CuAl3 (P4/mmm, tetragonal), (110) face, film 5.9 angstroms in thickness | DFT-PBEsol (remark: doubtful: the k-mesh, or the interpolation on it, may be too coarse) | density of states within about 0.2 eV of the Fermi level 0.459 states/eV per atom
TaWS4 (Cm, monoclinic), 2D form, 1 ML | PBE+D3(BJ) | density of states within about 0.2 eV of the Fermi level 0.411 states/eV per atom
HfZrCN (R3m, rhombohedral) | DFT-PBE | density of states within about 0.2 eV of the Fermi level 0.247 states/eV per atom | mean Fermi velocity 8.362 10⁵ m/s
niobium(IV) oxide (C2/m, monoclinic), (100) face, film 18.5 angstroms in thickness | DFT-PBE | density of states within about 0.2 eV of the Fermi level 0.336 states/eV per atom
L12 HfRh3 | DFT-PBE | density of states within about 0.2 eV of the Fermi level 0.908 states/eV per atom | mean Fermi velocity 4.195 10⁵ m/s
TiMo (Cmmm, orthorhombic), (100) face, film 9.5 angstroms in thickness | DFT-PBE | density of states within about 0.2 eV of the Fermi level 1.339 states/eV per atom
HfTiGeSi3, thin film exposing the (100) face, around 9 Å in thickness, indices relative to the ordered structure's axes, outermost Ge exchanged for Sn | DFT-PBEsol | density of states within about 0.2 eV of the Fermi level 0.550 states/eV per atom
FeNi (R-3m, rhombohedral), (11-20) face, film 5.0 angstroms in thickness | DFT-PBE | density of states within about 0.2 eV of the Fermi level 1.113 states/eV per atom | spin polarisation near the Fermi level -66.82 % | largest spin moment on one atom 2.961 μB
ZrPtS2Te2 (Pm, monoclinic), 2D form, 1 ML | DFT-r2SCAN | density of states within about 0.2 eV of the Fermi level 0.280 states/eV per atom
AuCuSn8 (C222), (010) surface, 12.2 Å film | DFT-PBEsol | density of states within about 0.2 eV of the Fermi level 0.504 states/eV per atom
titanium disilicide, thin film exposing the (001) face, film thickness ~8 Å | DFT (LDA) | density of states within about 0.2 eV of the Fermi level 0.750 states/eV per atom
Ta2TiC3 (Immm, orthorhombic), (001) face, film 9.3 angstroms in thickness | DFT-PBEsol | density of states within about 0.2 eV of the Fermi level 0.337 states/eV per atom
iron palladium (P6_3/mmc, hexagonal), (10-10) face, film 9.3 angstroms in thickness | DFT-PBEsol | density of states within about 0.2 eV of the Fermi level 0.820 states/eV per atom | spin polarisation near the Fermi level -63.78 % | largest spin moment on one atom 2.948 μB
TiCoCu2 (Pmmm), (110) surface, 6.5 Å film | DFT-PBE (remark: doubtful) | density of states within about 0.2 eV of the Fermi level 0.954 states/eV per atom | largest spin moment on one atom 0.863 μB
SnCuO2 (P4mm, tetragonal), 2D form, 3 layers thick | LDA+U (remark: doubtful) | density of states within about 0.2 eV of the Fermi level 0.485 states/eV per atom
nickel monoaluminide, thin film exposing the (110) face, ~12 Å thick, outermost Al replaced by Sn | DFT-PBE | density of states within about 0.2 eV of the Fermi level 0.496 states/eV per atom